Computed values

Q: What does r²SCAN+rVV10 give for one Hf atom on free-standing monolayer 1T-ZrS2 with two S vacancies, one in each face and as close as they can be (at the transition state for passing through)?
A: The d⊥ from the sheet mid-plane is 0.43 Å, the net Bader charge of Hf is 1.14 e, the m_Hirshfeld(Hf) is 0.63 μB, the total magnetisation is 0 μB, the minimum Hf–S distance is 2.44 Å and the minimum Hf–Zr distance is 2.96 Å.

Task: estimate the r²SCAN+rVV10 result for one Ta atom on free-standing monolayer h-BN with a four-atom hole (one N and its three neighbours) whose 6 rim atoms are replaced by O (at the transition state for passing through).
Answer: d⊥ from the sheet mid-plane 0.08 Å, net Bader charge of Ta 0.44 e, m_Hirshfeld(Ta) 2.66 μB, total magnetisation 3 μB, minimum Ta–O distance 2.20 Å and deformation energy, E_def, of the 2D sheet 0.19 eV

Task: estimate the r²SCAN+rVV10 result for one Al adatom on free-standing monolayer 1H-MoS2 with a 21.8° pentagon-heptagon tilt boundary containing Mo-Mo bonds (at the lowest-energy site).
Answer: d⊥ from the sheet mid-plane 1.34 Å, net Bader charge of Al 2.01 e, m_Hirshfeld(Al) 0.00 μB, total magnetisation 1 μB, minimum Al–S distance 2.16 Å and minimum Al–Mo distance 2.52 Å

Q: What does r²SCAN+rVV10 give for single Sb atom on freestanding pristine monolayer InSe (relaxed adsorption geometry) (remark: this method missed its lab check)?
A: The d⊥ from the sheet mid-plane is 5.43 Å.

Task: estimate the r²SCAN+rVV10 result for one In atom on free-standing pristine monolayer 1H-MoS2 (at the transition state for passing through).
Answer: d⊥ from the sheet mid-plane 1.16 Å, net Bader charge of In 0.88 e, m_Hirshfeld(In) 0.01 μB, total magnetisation 1 μB, minimum In–S distance 2.25 Å and minimum In–Mo distance 2.51 Å

Task: estimate the r²SCAN+rVV10 result for one Pb atom on free-standing pristine monolayer GaS (at the transition state for passing through).
Answer: d⊥ from the sheet mid-plane 0.28 Å, net Bader charge of Pb 0.43 e, m_Hirshfeld(Pb) 0.00 μB, total magnetisation 0 μB, minimum Pb–S distance 2.67 Å and minimum Pb–Ga distance 2.73 Å

Task: estimate the r²SCAN+rVV10 result for one Ca atom on free-standing pristine monolayer 1H-MoTe2 (where it lands) (remark: this method missed its lab check).
Answer: d⊥ from the sheet mid-plane 3.91 Å

Task: estimate the r²SCAN+rVV10 result for Ir adatom on freestanding pristine h-BN monolayer, biaxially stretched by 2% (at the first-order saddle point of the penetration path).
Answer: d⊥ from the sheet mid-plane 0.12 Å, net Bader charge of Ir -0.11 e, m_Hirshfeld(Ir) 0.64 μB, total magnetisation 1 μB, minimum Ir–B distance 1.90 Å and minimum Ir–N distance 1.92 Å

Q: What does r²SCAN+rVV10 give for Au adatom on freestanding pristine h-BN monolayer, biaxially stretched by 2% (relaxed adsorption geometry) (remark: this method missed its lab check)?
A: The d⊥ from the sheet mid-plane is 2.38 Å.

Task: estimate the r²SCAN+rVV10 result for single Pt atom on freestanding pristine graphene (relaxed adsorption geometry) (remark: this method missed its lab check).
Answer: d⊥ from the sheet mid-plane 2.08 Å

Task: estimate the r²SCAN+rVV10 result for one W atom on free-standing monolayer 1H-MoSe2 with a vacancy of one Mo and all its six Se neighbours (where it lands) (remark: this method missed its lab check).
Answer: d⊥ from the sheet mid-plane 0.51 Å

Task: estimate the r²SCAN+rVV10 result for one Li adatom on free-standing monolayer 1H-MoS2 with a 21.8° pentagon-heptagon tilt boundary containing S-S bonds (at the first-order saddle point of the penetration path).
Answer: d⊥ from the sheet mid-plane 0.50 Å, net Bader charge of Li 0.83 e, minimum Li–S distance 2.22 Å, minimum Li–Mo distance 2.48 Å and deformation energy, E_def, of the 2D sheet 0.57 eV